Crystal  Symmetry  Case  Method  Remark  Result
cubic antiperovskite Sr3GeO  Pm-3m  -  DFT-LDA  without LO-TO splitting  highest Γ-point phonon frequency 301 cm⁻¹
Zr2Ag2GaAl  No. 187  -  DFT (PBEsol)  -  formation energy per atom -0.34 eV/atom
Re2CoGa  No. 216  lattice fixed to that of Mn2CoGa  OFR2  -  net magnetic moment μ 0.43 μ_B/atom
Na2Bi2O2SSe  No. 99  under uniaxial strain of -0.75% in the [001] direction  r²SCAN+D4  -  volume per atom 18.9 A^3/atom